KBaBi2O6 [Fm-3m] by PBE → density 7.09 g/cm³, energy above competing phases 18 meV/atom, cohesive energy 4.13 eV/atom, states at Fermi level 0.08 per eV per atom
Ce2RhPt4Si3 [P4/nmm] by r2SCAN → density 11.55 g/cm³, energy above competing phases -18 meV/atom, cohesive energy 6.18 eV/atom, states at Fermi level 0.86 per eV per atom
K4TlI5 [C2221] by PBE → density 3.58 g/cm³, energy above competing phases 17 meV/atom, cohesive energy 2.53 eV/atom
CsLaTiO4 [P4/nmm] by PBE → density 5.28 g/cm³, energy above competing phases 77 meV/atom, cohesive energy 6.15 eV/atom
NbGa5 [I4/mmm] by PBE → formation energy -0.17 eV/atom
LaOsAl2 [Cmcm] by r2SCAN → density 7.66 g/cm³, cohesive energy 5.31 eV/atom, states at Fermi level 0.609 per eV per atom
GdHO (gadolinium oxyhydride) [Pnma] by PBE → volume 13.3 Å³/atom
RuOs2O6 [P42/mnm] by PBEsol → density 10.19 g/cm³, states at Fermi level 0.46 per eV per atom
Ra2MgCl6 [Fm-3m] by r²SCAN0 → formation energy -2.68 eV/atom
LiOsWO6 [Cmmm] by r2SCAN → largest atomic moment 1.12 μB, magnetisation 0.00 T
Cs2SnBiAs [C2/m] by r2SCAN → volume 45.3 Å³/atom
CsOs2P2 [I4/mmm] by r2SCAN → formation energy -0.47 eV/atom